DFT results

Crystal & Symmetry & Theory & Compression modulus [GPa] \\
\hline
NdTa2N4 & Cmcm & r2SCAN & 261 \\